Simulation summary

interstitial O2 in amorphous InGaZnO_x (In:Ga:Zn = 4:1:1), at a void-edge site hosting molecular O2 (S = 1) at q = 0, neither O coordinated to a metal / DFT-r2SCAN (remark: a learned potential made the glass; not checked against measurements, and a related check on crystals missed; one site in one model; in a larger cell the conduction band may take its electrons) / E_CBM - E(0/2-): -0.01 eV / E_CBM - E(1-/2-): -0.35 eV
O-site N in amorphous Ga-Zn mixed oxide ([Ga]:[Zn] = 2:1), at an O site with original Ga–O bonds of 1.85 and 2.03 Å and Zn–O bonds of 2.12 and 2.15 Å / DFT-HSE06 (remark: a learned potential made the glass; not checked against measurements, and a related check on crystals missed; a single hole may be bound too weakly; one site in one model; includes a lasting rearrangement of the glass) / E_CBM - E(1+/0): 1.01 eV / E(1+/0) - E_VBM: 1.83 eV
one N atom replacing one O atom in amorphous In-Ga-Zn oxide (In:Ga:Zn atomic ratio 4:2:3), original O-site coordination: 1 Zn + 3 In at 2.08, 2.11, 2.18 and 2.21 Å, respectively / DFT-HSE06 (remark: a learned potential made the glass; not checked against measurements, and a related check on crystals missed; a single hole may be bound too weakly; one site in one model) / E_CBM - E(1+/0): 0.83 eV / E_CBM - E(0/1-): 0.67 eV / E(1+/0) - E_VBM: 1.26 eV / E(0/1-) - E_VBM: 1.42 eV
interstitial H in amorphous InGaZnO4 of low density (5.53 g/cm³), 168-atom sample no. 2 / DFT-r2SCAN (remark: a learned potential made the glass; not checked against measurements; the RPA puts such levels lower in energy; the trap may ionise in a larger cell) / thermodynamic (+1/-1) level measured downwards from the conduction band minimum, with the site optimized separately for each charge state: -0.78 eV
O_i in a-In-Ga-Zn-O (In:Ga:Zn = 3:1:2), site hosting a peroxo group at defect charge 0, one O having In neighbors at 2.12 and 2.20 Å, its partner Zn at 2.03 Å and In at 2.19 and 2.27 Å / HISS (remark: a learned potential made the glass; not checked against measurements, and a related check on crystals missed; a single hole may be bound too weakly; one site in one model) / E_CBM - E(0/1-): 0.91 eV / E_CBM - E(1-/2-): 1.21 eV / E(0/1-) - E_VBM: 2.27 eV / E(1-/2-) - E_VBM: 1.97 eV
F on O's site in amorphous In-Ga oxide (In:Ga = 2:1), at an O site originally bonded to In at 2.08 Å, In at 2.14 Å, In at 2.15 Å, In at 2.40 Å / DFT-r2SCAN (remark: a learned potential made the glass; not checked against measurements; one site in one model; in a larger cell the conduction band may take its electrons) / E_CBM - E(1+/1-): -1.68 eV
interstitial O in amorphous In-Ga-Zn oxide (In:Ga:Zn = 1:4:1), mean over sites / DFT-HSE06 (remark: a learned potential made the glass; not checked against measurements, and a related check on crystals missed; the RPA puts such levels lower in energy) / E_CBM - E(0/2-): 1.28 eV
O-site Cl in amorphous In-Zn mixed oxide ([In]:[Zn] = 1:3), O site, d(O–Zn) = 1.97, 1.99, 2.06 Å and d(O–In) = 2.22 Å in the defect-free cell / HISS (remark: a learned potential made the glass; not checked against measurements; one site in one model) / E_CBM - E(1+/1-): -1.29 eV